Simulation summary

amorphous RuO2 film on Ru(0001) bearing 3.8 OH/nm² (model of the native oxide on Ru), reaction Ru(tmm)(CO)3 → Ru(tmm)(CO)2* + CO (Ru(tmm)(CO)3 = tricarbonyl(trimethylenemethane)ruthenium) at a full inhibitor layer of acetylacetone (enol) (bound by Hacac + OH* → C5H7O2* + H2O; 2.5 per nm²), 1.57 nm² cell | optB88-vdW//r2SCAN+rVV10 (remark: not checked against measurements; its electronic state is in doubt; one patch of a glass that a learned potential made) | ΔE, separated reactants → separated products: -0.25 eV